harmonic transition-state theory on rev-vdW-DF2 run on CH₃OH* → CH₂OH* + H* step on the (101) face of Al/Cu-terminated θ-CuAl₂ (remark: this method missed its lab check on barriers) finished: log10(k_1/s⁻¹), forward step, T = 200 °C = -4.8, log10(k_1/s⁻¹), forward step, T = 300 °C = -1.9, log10(k_1/s⁻¹), forward step, T = 400 °C = 0.2, log10 of the reverse rate constant in s⁻¹ at 300 °C, per site at unit coverages = 0.7, log10 of the reactive sticking coefficient at 300 °C = -11.9
harmonic transition-state theory on rev-vdW-DF2 run on reaction Pt(CH3)3(Cp)* → Pt(cyclo[CCHCHCHCH])(CH3)3* + H* on Si-terminated PtSi(011) (axes b < a < c) precovered with 5.7 I per nm², lateral cell area: 1.58 nm² (remark: this method missed its lab check on clean surfaces' barriers; the surface itself rearranges; the layer rearranges into a higher form than its reference, and a lower one may exist; may be too fast, as any rise to the separated fragments isn't counted) finished: log10(k_1/s⁻¹), forward step, T = 200 °C = -7.1, log10(k_1/s⁻¹), forward step, T = 300 °C = -3.8, log10(k_1/s⁻¹), forward step, T = 400 °C = -1.6
harmonic transition-state theory on optB88-vdW//rev-vdW-DF2 run on reaction IrO(MeCp)* → IrO* + (MeCp)* on Ir(100) (remark: the same calculation in rev-vdW-DF2 missed its lab check on barriers; an adsorbate's ring lies on the surface, and has nearly left its metal) finished: log10(k_1/s⁻¹), forward step, T = 200 °C = 10.3, log10(k_1/s⁻¹), forward step, T = 300 °C = 10.8, log10(k_1/s⁻¹), forward step, T = 400 °C = 11.1
harmonic transition-state theory on optB88-vdW//rev-vdW-DF2 run on the reaction RuCp2* → Ru(Cp)* + (Cp)* on Ru(10-15) precovered with 8.9 CO per nm², 1.69 nm² cell (remark: the same calculation in rev-vdW-DF2 missed its lab check on clean surfaces' barriers; an adsorbate's ring lies on the surface, and has nearly left its metal; the saddle has no imaginary mode on a rigid slab; may be too fast, as any rise to the separated fragments isn't counted) finished: log10(k_1/s⁻¹), forward step, T = 200 °C = 1.0, log10(k_1/s⁻¹), forward step, T = 300 °C = 3.0, log10(k_1/s⁻¹), forward step, T = 400 °C = 4.4
harmonic transition-state theory on r²SCAN+rVV10//rev-vdW-DF2 run on SiIN(C(CH₃)(NCH₃))(CH₃)* → Me-amd* + SiI* step on NiSi(010) (Ni/Si termination, axes b < a < c), Me-amd: N,N'-dimethylacetamidinate (remark: the same calculation in rev-vdW-DF2 missed its lab check on barriers; the barrier may be too low, as DFT didn't follow the whole path) finished: log10(k_1/s⁻¹), forward step, T = 200 °C = 9.8, log10(k_1/s⁻¹), forward step, T = 300 °C = 10.2, log10(k_1/s⁻¹), forward step, T = 400 °C = 10.5, log10 of the reverse rate constant in s⁻¹ at 300 °C, per site at unit coverages = 4.7
harmonic transition-state theory on RPBE//rev-vdW-DF2 run on the reaction Sc(N(CH3)2)3* → Sc(CH3NCH2)(N(CH3)2)2* + H* on Al/Sc-terminated Al3Sc(111) precovered with 3.4 CH3CH(CH2)CH3 per nm², 2.03 nm² cell (remark: may be too fast, as any rise to the separated fragments isn't counted; the reactant is unbound in this method, so this means little) finished: log10(k_1/s⁻¹), forward step, T = 200 °C = -36.5, log10(k_1/s⁻¹), forward step, T = 300 °C = -28.5, log10(k_1/s⁻¹), forward step, T = 400 °C = -22.8
harmonic transition-state theory on r²SCAN+rVV10//rev-vdW-DF2 run on reaction Rh(hfac)(CO)2* + O* → Rh(CF3C(O)CC(CF3)O)(CO)2* + OH* on Rh(100), hfac: hexafluoroacetylacetonate (remark: the same calculation in rev-vdW-DF2 missed its lab check on barriers; the barrier may be too low, as DFT didn't follow the whole path) finished: log10(k_f/s⁻¹) at 200 °C, per site at unit coverages = 0.2, log10(k_f/s⁻¹) at 300 °C, per site at unit coverages = 2.4, log10(k_f/s⁻¹) at 400 °C, per site at unit coverages = 3.9, log10 of the reverse rate constant in s⁻¹ at 300 °C, per site at unit coverages = 4.4
harmonic transition-state theory on rev-vdW-DF2 run on the reaction AlCl2F* → AlCl2* + F* on Al-terminated D023-ZrAl3(110) (remark: this method missed its lab check on barriers) finished: log10(k_1/s⁻¹), forward step, T = 200 °C = 7.9, log10(k_1/s⁻¹), forward step, T = 300 °C = 8.8, log10(k_1/s⁻¹), forward step, T = 400 °C = 9.5, log10 of the reverse rate constant in s⁻¹ at 300 °C, per site at unit coverages = 10.5, log10 of the reactive sticking coefficient at 300 °C = 0.0
harmonic transition-state theory on RPBE//rev-vdW-DF2 run on reaction Mo(CH2CHCH2)Cp(CO)2* + O* → Mo(CH2CCH2)Cp(CO)2* + OH* on Mo(111) finished: log10(k_f/s⁻¹) at 200 °C, per site at unit coverages = 0.5, log10(k_f/s⁻¹) at 300 °C, per site at unit coverages = 3.0, log10(k_f/s⁻¹) at 400 °C, per site at unit coverages = 4.7, log10 of the reverse rate constant in s⁻¹ at 300 °C, per site at unit coverages = 1.1
harmonic transition-state theory on RPBE//rev-vdW-DF2 run on reaction Mo(N(CH3)2)4* → Mo(N(CH3)2)3* + N(CH3)2* on Si-terminated tetragonal MoSi2(112) precovered with 1.2 N(CH3)2 per nm², lateral cell area: 1.65 nm² (remark: the saddle has no imaginary mode on a rigid slab; the barrier may be too low, as DFT didn't follow the whole path) finished: log10(k_1/s⁻¹), forward step, T = 200 °C = 12.8, log10(k_1/s⁻¹), forward step, T = 300 °C = 12.8, log10(k_1/s⁻¹), forward step, T = 400 °C = 12.8, log10 of the reverse rate constant in s⁻¹ at 300 °C, per site at unit coverages = -12.3, log10 of the reactive sticking coefficient at 300 °C, neglecting site blocking by the layer = -10.1
harmonic transition-state theory on rev-vdW-DF2 run on the reaction Al(CH3)Cl2* → Al(CH3)Cl* + Cl* on Al-terminated NiAl(100) (remark: this method missed its lab check on barriers) finished: log10(k_1/s⁻¹), forward step, T = 200 °C = 10.5, log10(k_1/s⁻¹), forward step, T = 300 °C = 10.9, log10(k_1/s⁻¹), forward step, T = 400 °C = 11.3, log10 of the reverse rate constant in s⁻¹ at 300 °C, per site at unit coverages = 10.9, log10 of the reactive sticking coefficient at 300 °C = 0.0
harmonic transition-state theory on optB88-vdW//rev-vdW-DF2 run on N(CH₃)₂* dissociation into CH₃NCH₂* and H* on Si-terminated Mo₃Si(110) with 11.8 preadsorbed O atoms per nm², lateral cell area: 1.35 nm² (remark: the same calculation in rev-vdW-DF2 missed its lab check on clean surfaces' barriers; the surface itself rearranges; the layer has a lower arrangement that the search missed) finished: log10(k_1/s⁻¹), forward step, T = 200 °C = 3.1, log10(k_1/s⁻¹), forward step, T = 300 °C = 4.7, log10(k_1/s⁻¹), forward step, T = 400 °C = 5.9
harmonic transition-state theory on r²SCAN+rVV10//rev-vdW-DF2 run on dissociation of adsorbed CH₃N(CH₂)CHCH into adsorbed CH₃N(CH)CHCH and H on the Co/Si-terminated CoSi₂(110) surface (remark: the same calculation in rev-vdW-DF2 missed its lab check on barriers) finished: log10(k_1/s⁻¹), forward step, T = 200 °C = 9.2, log10(k_1/s⁻¹), forward step, T = 300 °C = 10.1, log10(k_1/s⁻¹), forward step, T = 400 °C = 10.7, log10 of the reverse rate constant in s⁻¹ at 300 °C, per site at unit coverages = 8.1
harmonic transition-state theory on optB88-vdW//rev-vdW-DF2 run on dissociation of adsorbed SiCl₂CH₃ into adsorbed SiClCH₃ and Cl on Si/Ti-terminated C54 TiSi₂(131) (a < b < c setting) (remark: the same calculation in rev-vdW-DF2 missed its lab check on barriers) finished: log10(k_1/s⁻¹), forward step, T = 200 °C = 12.5, log10(k_1/s⁻¹), forward step, T = 300 °C = 12.6, log10(k_1/s⁻¹), forward step, T = 400 °C = 12.6, log10 of the reverse rate constant in s⁻¹ at 300 °C, per site at unit coverages = 8.0
harmonic transition-state theory on RPBE//rev-vdW-DF2 run on the reaction Hf(N(CH3)2)4(NH2)* → Hf(N(CH3)2)4(NH)* + H* on Hf/N-terminated HfN(100) finished: log10(k_1/s⁻¹), forward step, T = 200 °C = 1.6, log10(k_1/s⁻¹), forward step, T = 300 °C = 3.6, log10(k_1/s⁻¹), forward step, T = 400 °C = 5.0, log10 of the reverse rate constant in s⁻¹ at 300 °C, per site at unit coverages = -4.7
harmonic transition-state theory on rev-vdW-DF2 run on surface reaction Ta(CH₃O)₄(NH)(ads) → Ta(CH₃OH)(CH₃O)₃N(ads) on N-terminated ε-TaN(10-11) (remark: this method missed its lab check on barriers) finished: log10(k_1/s⁻¹), forward step, T = 200 °C = 1.8, log10(k_1/s⁻¹), forward step, T = 300 °C = 4.0, log10(k_1/s⁻¹), forward step, T = 400 °C = 5.5, decadic logarithm of the backward rate coefficient in s⁻¹ at 300 °C = 7.8
harmonic transition-state theory on rev-vdW-DF2 run on reaction CH3CH(CH3)CH3* → CH3CH(CH2)CH3* + H* on Al-terminated γ-TiAl(110) precovered with 4.4 Al(CH3) per nm², lateral cell area: 1.37 nm² (remark: this method missed its lab check on clean surfaces' barriers) finished: log10(k_1/s⁻¹), forward step, T = 200 °C = -5.1, log10(k_1/s⁻¹), forward step, T = 300 °C = -2.2, log10(k_1/s⁻¹), forward step, T = 400 °C = -0.1, log10 of the reverse rate constant in s⁻¹ at 300 °C, per site at unit coverages = 5.4, log10 of the reactive sticking coefficient at 300 °C, neglecting site blocking by the layer = -15.1
harmonic transition-state theory on r²SCAN+rVV10//rev-vdW-DF2 run on CF₄* dissociation to CF₃* + F* at the (111) surface of platinum (remark: the same calculation in rev-vdW-DF2 missed its lab check on barriers; may include the slab's own magnetism; the program warned about an electronic state) finished: log10(k_1/s⁻¹), forward step, T = 200 °C = -12.7, log10(k_1/s⁻¹), forward step, T = 300 °C = -8.3, log10(k_1/s⁻¹), forward step, T = 400 °C = -5.2, log10 of the reverse rate constant in s⁻¹ at 300 °C, per site at unit coverages = -5.8, log10 of the reactive sticking coefficient at 300 °C = -20.9
harmonic transition-state theory on optB88-vdW//rev-vdW-DF2 run on dissociation of adsorbed CH₃O into adsorbed HCHO and H on the Al/Ru-terminated RuAl(110) surface (remark: the same calculation in rev-vdW-DF2 missed its lab check on barriers) finished: log10(k_1/s⁻¹), forward step, T = 200 °C = 5.7, log10(k_1/s⁻¹), forward step, T = 300 °C = 6.8, log10(k_1/s⁻¹), forward step, T = 400 °C = 7.7, log10 of the reverse rate constant in s⁻¹ at 300 °C, per site at unit coverages = 6.2
harmonic transition-state theory on r²SCAN+rVV10//rev-vdW-DF2 run on the reaction Co(CH2CHCH2)(CO)3* + O* → Co(CH2CHCH2)(CO)2* + CO2* on Co(0001) (remark: the same calculation in rev-vdW-DF2 missed its lab check on barriers; a ligand is bound by another atom than usual; its magnetic state may differ from rev-vdW-DF2's; the saddle is only one stage's, and another may be higher; DFT didn't follow the whole path) finished: log10(k_f/s⁻¹) at 200 °C, per site at unit coverages = 0.4, log10(k_f/s⁻¹) at 300 °C, per site at unit coverages = 2.5, log10(k_f/s⁻¹) at 400 °C, per site at unit coverages = 4.0
harmonic transition-state theory on optB88-vdW//rev-vdW-DF2 run on AlH(CH₃)₂* → Al(CH₃)₂* + H* on Al₃Ti(110), Al-terminated, 3.6 N(CH₃)₂ nm⁻² precoverage, lateral cell area: 1.4 nm² (remark: the same calculation in rev-vdW-DF2 missed its lab check on clean surfaces' barriers; the layer rearranges into a higher form than its reference, and a lower one may exist; an adsorbed state may be short-lived; it may split as it lands; only an estimate, as no saddle converged) finished: log10(k_1/s⁻¹), forward step, T = 200 °C = 11.6, log10(k_1/s⁻¹), forward step, T = 300 °C = 11.7, log10(k_1/s⁻¹), forward step, T = 400 °C = 11.8
harmonic transition-state theory on RPBE//rev-vdW-DF2 run on the reaction CH3NCH2* → CH3NCH* + H* on Ni(111) finished: log10(k_1/s⁻¹), forward step, T = 200 °C = 10.9, log10(k_1/s⁻¹), forward step, T = 300 °C = 11.3, log10(k_1/s⁻¹), forward step, T = 400 °C = 11.6, log10 of the reverse rate constant in s⁻¹ at 300 °C, per site at unit coverages = 7.0, log10 of the reactive sticking coefficient at 300 °C = -4.5
harmonic transition-state theory on RPBE//rev-vdW-DF2 run on CO* ⟶ C* + O* on Ni₂Al₃(10-11) with Al termination finished: log10(k_1/s⁻¹), forward step, T = 200 °C = 7.0, log10(k_1/s⁻¹), forward step, T = 300 °C = 8.1, log10(k_1/s⁻¹), forward step, T = 400 °C = 8.8, log10 of the reverse rate constant in s⁻¹ at 300 °C, per site at unit coverages = -12.4, log10 of the reactive sticking coefficient at 300 °C = -2.4
harmonic transition-state theory on RPBE//rev-vdW-DF2 run on surface reaction SiCl₃F* → SiCl₃* + F* over ZrSi₂(021), Si-terminated, axes c < a < b (remark: a lower path, on which other bonds change too, may exist; DFT didn't follow the whole path; the reactant is unbound in this method, so this means little) finished: log10(k_1/s⁻¹), forward step, T = 200 °C = -0.3, log10(k_1/s⁻¹), forward step, T = 300 °C = 1.9, log10(k_1/s⁻¹), forward step, T = 400 °C = 3.4
harmonic transition-state theory on RPBE//rev-vdW-DF2 run on the reaction Al(CH3CH(CH2)CH3)(iPr-amd)* → Al(iPr-amd)* + CH3CH(CH2)CH3* on Al/Cu-terminated η2-CuAl(001) (axes b < c < a), iPr-amd: N,N'-diisopropylacetamidinate finished: log10(k_1/s⁻¹), forward step, T = 200 °C = 13.0, log10(k_1/s⁻¹), forward step, T = 300 °C = 13.1, log10(k_1/s⁻¹), forward step, T = 400 °C = 13.1, log10 of the reverse rate constant in s⁻¹ at 300 °C, per site at unit coverages = 10.7
harmonic transition-state theory on optB88-vdW//rev-vdW-DF2 run on reaction Al(EtCp)Cl2* → Al(EtCp)Cl* + Cl* on Al/Ir-terminated IrAl(110) (remark: the same calculation in rev-vdW-DF2 missed its lab check on barriers; an adsorbate's ring lies on the surface, and has nearly left its metal) finished: log10(k_1/s⁻¹), forward step, T = 200 °C = 8.2, log10(k_1/s⁻¹), forward step, T = 300 °C = 9.0, log10(k_1/s⁻¹), forward step, T = 400 °C = 9.6, log10 of the reverse rate constant in s⁻¹ at 300 °C, per site at unit coverages = 9.0